Simulation summary

At the r2SCAN+rVV10 level, the reaction F(g) → F(surface) on W(110)-(2×1)-O (0.5 ML, threefold hollow sites) after adsorption of 3.5 F atoms/nm² (cell area 1.13 nm²) (remark: this method missed its lab check) shows an average ΔE of reaction over the coverage range from zero to the present coverage of -4.94 eV.
According to rev-vdW-DF2//r2SCAN+rVV10, the reaction HCl(g) → HCl(surface, split or whole) on 4H-SiC(112̄0) + 7.5 HCl/nm² (adsorbed on the bare surface) (cell area 1.07 nm²) (remark: r2SCAN+rVV10 missed its lab check on metals) has an average ΔE of reaction over the coverage range from zero to the present coverage of -3.26 eV and an interval-averaged reaction energy (coverage from 3.7/nm² to the current coverage) of -3.14 eV.
According to r2SCAN+rVV10, the reaction O(surface) + F2(g) → 2 F(surface) + 1/2 O2(g) on fluorinated anatase TiO2(101), with 5.2 terminal F and 5.2 bridging F per nm², after replacing 1.7 O per nm² by 2 F each (1.16 nm² cell) (remark: not checked against measurements; a rebuilt layer, which a real surface needn't reach) has an average ΔE of reaction over the coverage range from zero to the present coverage of -3.88 eV.
At the RPBE//r2SCAN+rVV10 level, the reaction 1/2 H2(g) → H(surface) on GaN(101̄0) surface carrying 2.0 adsorbed hydrogen atoms per nm², with no adsorbates beforehand (cell area 0.99 nm²) (remark: not checked against measurements) shows an average ΔE of reaction over the coverage range from zero to the present coverage of -0.78 eV.
At the HSE06//r2SCAN+rVV10 level, the reaction 1/2 S2(g) → S(surface) on initially bare Ge(100), with buckled dimers (p(2×2)), after adsorbing 6.3 S per nm² (1.28 nm² cell) (remark: r2SCAN+rVV10 missed its lab check on metals; a rebuilt layer, which a real surface needn't reach) shows an average ΔE of reaction over the coverage range from zero to the present coverage of -1.68 eV and an interval-averaged reaction energy (coverage from 3.1/nm² to the current coverage) of -1.76 eV.
According to RPBE//r2SCAN+rVV10, the reaction 1/2 Br2(g) → Br(surface) on initially clean Rh(111) after adsorption of 12.1 Br atoms per nm² (cell area 0.75 nm²) (remark: r2SCAN+rVV10 missed its lab check; a rebuilt layer, which a real surface needn't reach; r2SCAN+rVV10's magnetism here may be an artefact) has an average ΔE of reaction over the coverage range from zero to the present coverage of -0.70 eV and an interval-averaged reaction energy (coverage from 8.0/nm² to the current coverage) of -0.15 eV.
At the RPBE//r2SCAN+rVV10 level, the reaction 1/2 H2(g) → H(surface) on initially bare Si0.5Ge0.5(100), with buckled dimers (p(2×2)), after adsorbing 1.6 H per nm² (1.23 nm² cell) (remark: r2SCAN+rVV10 missed its lab check on metals; one random arrangement of the alloy) shows an average ΔE of reaction over the coverage range from zero to the present coverage of -0.54 eV.
According to r2SCAN+rVV10, the reaction NH3(g) → N(surface) + 3/2 H2(g) on N-covered Si(100) at 10.2 N atoms/nm², starting from the clean p(2×2) buckled-dimer surface (cell area 1.18 nm²) (remark: this method missed its lab check on metals; a rebuilt layer, which a real surface needn't reach) has an average ΔE of reaction over the coverage range from zero to the present coverage of -0.57 eV.
According to r2SCAN+rVV10, the reaction 1/2 Cl2(g) → Cl(surface) on initially bare In0.5Ga0.5As(110), after adsorbing 11.0 Cl per nm² (1.46 nm² cell) (remark: this method missed its lab check on metals; a rebuilt layer, which a real surface needn't reach; the alloy is an ordered stand-in) has an average ΔE of reaction over the coverage range from zero to the present coverage of -1.72 eV and an interval-averaged reaction energy (coverage from 8.2/nm² to the current coverage) of -1.39 eV.
According to r2SCAN+rVV10, the reaction HF(g) → HF(surface, split or whole) on fluorinated (111) surface of bixbyite Y₂O₃ with 3.1 bridging F atoms per nm², following adsorption of 1.0 HF per nm² (cell area 1.94 nm²) (remark: not checked against measurements) has an average ΔE of reaction over the coverage range from zero to the present coverage of -2.50 eV and an interval-averaged reaction energy (coverage from 0.5/nm² to the current coverage) of -2.52 eV.
According to r2SCAN+rVV10, the reaction 1/2 I2(g) → I(surface) on initially clean Ir(100) after adsorption of 0.9 I atoms per nm² (cell area 1.18 nm²) (remark: this method missed its lab check) has an average ΔE of reaction over the coverage range from zero to the present coverage of -2.79 eV.
According to r2SCAN+rVV10, the reaction HF(g) → F(surface) + 1/2 H2(g) on initially bare Nb(110), after adsorbing 6.5 F per nm² (0.92 nm² cell) (remark: this method missed its lab check) has an average ΔE of reaction over the coverage range from zero to the present coverage of -2.36 eV.